At the ωB97M-V//ωB97X-D3(BJ) level, the gas-phase dissociative electron attachment e⁻ + AlMe2(OCH2CF3) → AlMe(OCH2CF3)⁻ + CH3 (remark: not checked against measurements) shows an E$_{th}$ (thermochemical, 0 K) of 2.14 eV.
At the PBE0-D3(BJ)//ωB97X-D3(BJ) level, the gas-phase DEA reaction GeOF$_2$ + e⁻ → GeOF⁻ + F (remark: not checked against measurements) shows an E$_{th}$ (thermochemical, 0 K) of 1.16 eV.
According to B2GP-PLYP-D3(BJ)//ωB97X-D3(BJ), the gas-phase dissociative ionization e⁻ + W(CO)4(PH3) → W(CO)4⁺ + PH3 + 2 e⁻ (remark: not checked against measurements) has an E$_{th}$ (thermochemical, 0 K) of 10.10 eV.
At the CCSD(T)//ωB97X-D3(BJ) level, the gas-phase EI fragmentation SbHBr + e⁻ → [SbH]⁺ + Br + 2e⁻ (remark: not checked against measurements) shows an E$_{th}$ (thermochemical, 0 K) of 11.15 eV.
At the r2SCAN-D4//ωB97X-D3(BJ) level, the Se⁺ + SH + 2e⁻ product channel in the electron ionization of gas-phase Se(SH) (remark: not checked against measurements) shows an E$_{th}$ (thermochemical, 0 K) of 12.64 eV.
At the ωB97M-V//ωB97X-D3(BJ) level, the gas-phase dissociative ionization e⁻ + GaBr3(SMe2) → GaBr3 + Me2S⁺ + 2 e⁻ (remark: not checked against measurements) shows an E$_{th}$ (thermochemical, 0 K) of 9.67 eV.
According to r2SCAN-D4//ωB97X-D3(BJ), the gas-phase dissociative ionization e⁻ + ZrCl2(NH2) → ZrCl(NH2) + Cl⁺ + 2 e⁻ (remark: not checked against measurements; a ground state's spin is unsure) has an E$_{th}$ (thermochemical, 0 K) of 18.46 eV.
According to ωB97M-V//ωB97X-D3(BJ), the gas-phase dissociative ionization e⁻ + GeMe3(OAc) → GeMe2(OAc) + CH3⁺ + 2 e⁻ (remark: not checked against measurements) has an E$_{th}$ (thermochemical, 0 K) of 13.22 eV.